{"compound": "regular O atom near the a-Al2O3/a-InGaZn4O7 interface", "system": "3.8 Å into the amorphous InGaZn4O7 from interface 2, total charge +1, reaction: among the atoms of O-H, a step that breaks Zn-O, Zn-O and O-H and forms Zn-O and O-H", "method": "HISS", "remark": "one path at one site in one model; not checked against measurements", "reaction energy, ΔE [eV]": 0.37}
{"compound": "Si dangling bond (back-bonded to two Ge and one Si) near the HfO2/SiO2/Si0.75Ge0.25(001) interface with Si0.75Ge0.25 strained to Si", "system": "0.6 Å into the Si0.75Ge0.25 from interface 4, the lower (001) face of Si0.75Ge0.25 against SiO2, total charge 0, reaction: Si• + HF → Si-F + H", "method": "r²SCAN+rVV10", "remark": "one path at one site in one model; the released atom ends up bonded, not free; not checked against measurements", "reaction energy, ΔE [eV]": -0.10}
{"compound": "dangling bond on an As atom back-bonded to one As, one Ga and one In, near the interface between Al2O3 and In0.5Ga0.5As(001) terminated by As", "system": "1.4 Å into the In0.5Ga0.5As from interface 2, the lower As-terminated (001) face of In0.5Ga0.5As against Al2O3, total charge 0, reaction: among the atoms of As• + HF, a step that breaks As-H and forms As-H", "method": "r²SCAN", "remark": "one path at one site in one model; the products have a lower arrangement; not checked against measurements", "reaction energy, ΔE [eV]": -0.09}
{"compound": "Si dangling bond backed by two C and one N near the nitrided SiO2/4H-SiC(11-20) interface", "system": "0.6 Å into the 4H-SiC from interface 2, total charge 0, reaction: Si• + H2 → Si-H + H", "method": "HSE06", "remark": "one path at one site in one model; the end was held apart, and is no minimum; this method missed its lab check", "reaction energy, ΔE [eV]": 0.49}
{"compound": "near-interface N-Ga3 dangling bond for Si3N4 on GaN(1-100)", "system": "1.0 Å into the GaN from interface 2, total charge 0, reaction: N• + H2 → N-H + H", "method": "HISS", "remark": "one path at one site in one model; the start was held apart, and is no minimum; not checked against measurements", "reaction energy, ΔE [eV]": -1.14}
{"compound": "Ga2Al≡N• dangling-bond center near the Al2O3/Al0.25Ga0.75N(0001) interface", "system": "1.1 Å into the Al0.25Ga0.75N from interface 2, the N face, (000-1), of Al0.25Ga0.75N against Al2O3, total charge 0, reaction: N• + H2 → N-H + H", "method": "r²SCAN", "remark": "one path at one site in one model; the start was held apart, and is no minimum; not checked against measurements", "reaction energy, ΔE [eV]": -0.53}
{"compound": "a regular Si-N bond near the interface of nitrided SiO2 on Si(001)", "system": "1.5 Å into the amorphous SiO2 from interface 1, total charge 0, reaction: Si-N + HF → Si-F + H-N", "method": "HSE06", "remark": "one path at one site in one model; may include a change elsewhere in the stack; not checked against measurements", "reaction energy, ΔE [eV]": -0.66}
{"compound": "a Si dangling bond (backed by two Si and one O) near the interface of HfO2/SiO2 on Si(001)", "system": "0.5 Å into the Si from interface 4, the lower (001) face of Si against SiO2, total charge 0, reaction: among the atoms of Si-H + HF, a step that breaks Si-H, O-H and Hf-F and forms Si-F, Hf-H and H-H", "method": "r²SCAN", "remark": "one path at one site in one model; the start differs between HSE06 and r2SCAN; not checked against measurements", "reaction energy, ΔE [eV]": -0.97}
{"compound": "normally bonded Si-Si pair near the interface between SiO2 and the (001) face of Si0.5Ge0.5 constrained to the Si in-plane lattice parameter", "system": "1.6 Å into the Si0.5Ge0.5 from interface 1, total charge 0, reaction: among the atoms of Si-Si + H2O, a step that breaks Si-Si and O-H and forms Si-O, Si-H and Si-O", "method": "r²SCAN", "remark": "one path at one site in one model; not checked against measurements", "reaction energy, ΔE [eV]": 0.28}
{"compound": "S vacancy near the interface between amorphous HfO2 and monolayer WS2, HfO2 on top", "system": "1.5 Å into the monolayer WS2 from interface 1, total charge 0, reaction: the S vacancy + H2 → 2 H on its cations", "method": "HISS", "remark": "one path at one site in one model; not checked against measurements", "reaction energy, ΔE [eV]": -0.71}
{"compound": "N dangling bond (backed by two Si and one Ga) near the interface of Si3N4 on the polar faces of Al0.25Ga0.75N", "system": "1.1 Å into the amorphous Si3N4 from interface 1, the metal face, (0001), of Al0.25Ga0.75N against Si3N4, total charge 0, reaction: N-H + H′2 → N-H′ + HH′", "method": "RPBE", "remark": "one path at one site in one model; an end point may not be fully relaxed; the path dips below its start; not checked against measurements", "reaction energy, ΔE [eV]": -0.23}
{"compound": "regular Hf-O bond near the interface of HfO2 on Si(001)", "system": "1.7 Å into the amorphous HfO2 from interface 1, the upper (001) face of Si against HfO2, total charge 0, reaction: among the atoms of Hf-O + H2, a step that breaks Si-O and H-H and forms Si-H, O-Hf and O-H", "method": "r²SCAN", "remark": "one path at one site in one model; an end point may not be fully relaxed; the path dips below its start; not checked against measurements", "reaction energy, ΔE [eV]": 1.35}